Computed values

Within HSE06 ΔSCF on r2SCAN+rVV10 geometries, a C atom (bonded to H and 2 N; one of 2 alike) of intact adsorbed 1,2,4-triazole on OH-terminated amorphous Al2O3 (7.2 OH nm⁻²) (coverage 0.90 × 10¹⁴ cm⁻²) (remark: not checked against measurements; one small patch, and a learned potential made the glass; the surface is metastable, as it has a lower form; less sure, as electrons probably drifted into a level that the hole pulls down) is found to have a core-level C 1s binding-energy shift (relative to C bonded to H and 2 N in gaseous triazole, 1.32 and 1.36 Å from its heavy neighbours) of 0.05 eV.
Within r2SCAN+rVV10, the etch step *GeF2 + HCl(g) → *GeF2-Cl + H (on 1 O) (HCl splitting its H-Cl bond) on fluorinated rutile GeO2(110), with 5.6 terminal F and 5.6 bridging F per nm² (at a site with one Ge that starts bonded to O at 1.84, O at 1.84, O at 1.86, O at 1.86, F at 1.92 and F at 1.92 Å, 1.07 nm² cell) (remark: not checked against measurements; sensitive to the slab's thickness) is found to have an adsorption energy ΔE_ads of the unreacted species (more negative = more strongly bound) of -0.28 eV.
Within r2SCAN+rVV10, one Ne atom in hydrogenated amorphous silicon (a-Si:H) containing 10% hydrogen (H12Si108 supercell) (at the minimum-energy site of one simulation cell, centre 2.27 Å from the closest atom of the guest-free glass, closest contact Ne···H = 2.35 Å) (remark: not checked against measurements; a learned potential made the glass) is found to have an E_sol (vs. free gas, < 0 if bound) of -0.06 eV and a ΔZPE of dissolution of 0.01 eV.
the reaction Al(C2H5)F2* → AlF2* + C2H5* on Al/Rh-terminated RhAl(110) was studied in harmonic transition-state theory on rev-vdW-DF2 (remark: this method missed its lab check on barriers), where its log10(k_1/s⁻¹), forward step, T = 200 °C equals 5.0, its log10(k_1/s⁻¹), forward step, T = 300 °C equals 6.2, its log10(k_1/s⁻¹), forward step, T = 400 °C equals 7.1, its log10 of the site-normalized backward rate constant in s⁻¹ at unit coverages, 300 °C equals 6.3 and its log10 of the fraction of gas-phase collisions with the surface that lead to reaction at 300 °C equals 0.0.
CH3CH(CH3)NC(CH2)NCH(CH3)CH3 adsorbed on Ni/Si-terminated NiSi(111) was studied in RPBE//rev-vdW-DF2 (remark: the same calculation in rev-vdW-DF2 missed its lab check), where its E_f [CH4(g)/NH3(g)/H2(g) reference] equals 8.80 eV.
Within LAK on r2SCAN geometries, an O atom (bonded to 1 In, 2 Ga and 1 Zn; 2.80 Å from the defect) at an O vacancy holding two H (charge +2; as one H on metal and a hydroxyl; the missing O was bonded to 1 In, 1 Ga and 2 Zn; nearest metals Ga at 1.9 Å, Zn at 2.1 Å, Zn at 2.5 Å, In at 2.6 Å and Ga at 3.5 Å) in a-InGaZnO4 (cooling rate 3 K/ps) (remark: such values missed their lab check; a learned potential made the glass; includes a lasting rearrangement of the glass) is found to have a ¹⁷O quadrupole coupling C_Q (eQV_zz/h) of -3.56 MHz.
An O atom (bonded to 1 Si at 1.60 Å and 1 Ti at 1.88 Å with an angle of 142°; 1.9 Å into the amorphous SiO2 from the electrode's outer plane) in a stack of TiN(001)/a-SiO2/TiN(001) stack with 1.7 extra O atoms per nm² was studied in LAK ΔSCF on r2SCAN geometries (remark: atoms' shifts narrowly missed their lab check; one small model of the interface; the shift's zero is unsure by a few tenths of an eV), where its E_B − ⟨E_B⟩ for O 1s (average taken in amorphous SiO2, 3–5.5 Å from the metal) equals -2.25 eV.
Within r2SCAN+rVV10, a full inhibitor layer of acetic acid (bound by AcOH + OH* → C2H3O2* + H2O) on amorphous SiO2 with 4.1 OH per nm² (1.45 nm² cell, 3.4 molecules per nm²) (remark: one patch of a glass that a learned potential made; the slab has a lower form) is found to have a highest occupied Kohn-Sham eigenvalue of the slab, measured from the vacuum level of -6.75 eV and a vacuum-referenced conduction band minimum (CBM) of the slab of -1.45 eV.
A Cl atom (in BCl2; bonded to B) of reacted BCl3 (split into BCl2 (on Al and N) and Cl (on Al)) on bare AlN(10-10) (coverage 1.08 per nm²) was studied in r2SCAN ΔSCF on r2SCAN+rVV10 geometries (remark: not checked against measurements; other products may be lower), where its E_B(Cl 2p3/2) − E_B(Cl 2p3/2, Cl bonded to B in BCl3 gas) equals -0.61 eV, its Cl 2p3/2 XPS shift due to initial-state effects, relative to B-bound Cl in BCl3 vapor equals 1.02 eV and its Cl 2p3/2 BE shift due to final-state effects, referenced to Cl bound to B in BCl3 vapor equals -1.63 eV.
the elementary step CH3NC(CH3)O* + O* → CH3C(O)NCH2* + OH* on Ru(0001) was studied in harmonic transition-state theory on optB88-vdW//rev-vdW-DF2 (remark: the same calculation in rev-vdW-DF2 missed its lab check on barriers), where its log10 of the forward rate constant in site⁻¹ s⁻¹ at 200 °C and unit coverages equals -2.1, its log10 of the forward rate constant in site⁻¹ s⁻¹ at 300 °C and unit coverages equals 0.5, its log10 of the forward rate constant in site⁻¹ s⁻¹ at 400 °C and unit coverages equals 2.3 and its log10 of the site-normalized backward rate constant in s⁻¹ at unit coverages, 300 °C equals 4.1.
CH3C(CH3)N adsorbed on Si-terminated CoSi2(111) was studied in r2SCAN+rVV10//rev-vdW-DF2 (remark: the same calculation in rev-vdW-DF2 missed its lab check), where its E_f [CH4(g)/NH3(g)/H2(g) reference] equals 2.02 eV.
Within HSE06 on r2SCAN+rVV10 geometries, an isolated slab with 6 metal-atom layers built from bulk ferroelectric Pca21 HfO2 in the (001) orientation (NH-for-O substitution on both sides, 2 per side per 26 Å² cell, polar c-axis, sides named by the as-cut polarization direction) (remark: not checked against measurements; the film left that phase as it relaxed, and what it became depends on the search) is found to have a surface excess energy per unit area, averaged over the top and bottom surfaces and referenced to the crystal and free NH3 and H2O at 0 K of 2.589 J/m2 and an energy with respect to the bulk monoclinic (P21/c) phase and isolated NH3 and H2O molecules at 0 K of 778.0 meV per cation.
a free-standing (011) film of 8 cation layers cut from polar orthorhombic (Pca21) Hf0.5Zr0.5O2 (polar axis c, Hf and Zr in alternate planes, with 3 NH3 taken up on each face per 37 Å² cell) was studied in r2SCAN+rVV10 (remark: not checked against measurements; includes the effect of the field from its faces' net charge; rough, as the bare film leaves this phase), where its reaction energy per NH3 taken up by the bare film (negative if exothermic) equals -0.867 eV.
gaseous Ru(PH3) (name: (phosphine)ruthenium) was studied in r2SCAN-D4//ωB97X-D3(BJ) (remark: not checked against measurements; a species has a lower, rearranged form), where its vertical ionization energy equals 6.31 eV, its adiabatic IP equals 6.18 eV and its vertical electron affinity equals 0.89 eV.
Within rev-vdW-DF2, antimony replacing one host atom in the outermost plane of the copper (111) surface is found to have a height of the antimony atom over the uppermost atoms of the pristine surface of 0.80 Å, an off-center displacement of Sb of 0.80 Å, a nearest-neighbor Sb–Cu distance of 2.69 Å, a Bader charge of the antimony atom of 0.04 e and a Δr_max (host atoms) of 0.04 Å.
gaseous SiMe2(NEtMe) (name: (ethylmethylamido)dimethylsilicon) was studied in binary-encounter-Bethe (BEB) theory on Hartree-Fock orbitals with an ωB97M-V threshold (remark: not checked against measurements), where its Maxwellian electron-impact ionization rate coefficient at T_e = 2 eV equals 1.1e-15 m³/s, its Maxwellian electron-impact ionization rate coefficient at T_e = 3 eV equals 5.6e-15 m³/s, its Maxwellian electron-impact ionization rate coefficient at T_e = 5 eV equals 2.9e-14 m³/s and its Maxwellian electron-impact ionization rate coefficient at T_e = 10 eV equals 1.4e-13 m³/s.